DFT results

Ti4ZnN2 (P63/mmc) was studied in r2SCAN (remark: the magnetic order is undecided), where its net moment equals 0.0 μB per atom.
Mg2Te3O8 (C2/c) was studied in HSE06, where its net moment equals 0.0 μB per atom.
Within r2SCAN, La2MoN3 (Immm) is found to have a net moment of 0.0 μB per atom.
triclinic KGdMo2O8 was studied in r2SCAN+U (remark: the magnetic order is undecided), where its net moment equals 0.0 μB per atom.
BaPd2S4 (P21/m) was studied in r2SCAN+rVV10, where its net moment equals 0.0 μB per atom.
AgAl8 (I4/mmm) was studied in r2SCAN, where its net moment equals 0.0 μB per atom.
Within r2SCAN, Dy2Cr2Fe12Al3 (R-3m) (remark: 4f moments left out) is found to have a net moment of 1.4 μB per atom.
Within r2SCAN, BaAgGe (Imm2) is found to have a net moment of 0.0 μB per atom.
Cd2ZnSe2S (Imm2) was studied in r2SCAN+rVV10, where its net moment equals 0.0 μB per atom.
Within r2SCAN+rVV10, Ga4As3P (P-43m) is found to have a net moment of 0.0 μB per atom.
LiGdSn2 (P4/mmm) was studied in r2SCAN, where its net moment equals 0.0 μB per atom.
Within r2SCAN+rVV10, GeSb4S7 (P-3m1) is found to have a net moment of 0.0 μB per atom.
Within r2SCAN, Hf3Fe8Zn (R3m) is found to have a net moment of 1.3 μB per atom.
Within r2SCAN+rVV10, CaZnSiO4·H2O (Cc) is found to have a net moment of 0.0 μB per atom.
Within r2SCAN+rVV10, PbGeS2 (R3m) is found to have a net moment of 0.0 μB per atom.
Within r2SCAN, Hf8C5 (R-3m) is found to have a net moment of 0.0 μB per atom.
Gd3AlO (Pm-3m) was studied in r2SCAN, where its net moment equals 0.0 μB per atom.
Within r2SCAN+rVV10, PaOI2 (R3m) (remark: the magnetic order is undecided) is found to have a net moment of 0.2 μB per atom.
Within r2SCAN+U, Na3MoO4 (Pmn21) (remark: the magnetic order is undecided) is found to have a net moment of 0.1 μB per atom.
Within r2SCAN, V3GaN (Cmcm) (remark: the magnetic order is undecided) is found to have a net moment of 0.0 μB per atom.
Within r2SCAN+rVV10, Gd2ReC2 (Pnma) is found to have a net moment of 0.0 μB per atom.
TiTe5 (Cmcm) was studied in vdW-DF-cx, where its net moment equals 0.0 μB per atom.
Within r2SCAN, Ga7Te10 (R32) is found to have a net moment of 0.0 μB per atom.
HoPtGe (Pnma) was studied in r2SCAN (remark: 4f moments left out), where its net moment equals 0.0 μB per atom.